Within r²SCAN, Ni6Zn5Al (C2/m) is found to have a shear modulus of elasticity of 75 GPa and an E of 196 GPa.
Within r²SCAN+rVV10, Sc9O5Te5 (P4/n) is found to have a shear modulus of elasticity of 31 GPa and an E of 83 GPa.
LaPt2Al3 (C2/m) was studied in r²SCAN, where its shear modulus of elasticity equals 45 GPa and its E equals 121 GPa.
La3IrCd3 (R-3) was studied in r²SCAN, where its shear modulus of elasticity equals 15 GPa and its E equals 42 GPa.
Sn8Po(CN)(SCN)7F8 (Cm) was studied in r²SCAN+rVV10, where its shear modulus of elasticity equals 6 GPa and its E equals 17 GPa.
Within r²SCAN, Ba3PtGa2 (Pnma) is found to have a shear modulus of elasticity of 8 GPa and an E of 21 GPa.
Within r²SCAN, Gd15AcBi16O48 (R3) is found to have a shear modulus of elasticity of 35 GPa and an E of 91 GPa.
Within r²SCAN, Ti2VC2 (C2/m) is found to have a shear modulus of elasticity of 133 GPa and an E of 327 GPa.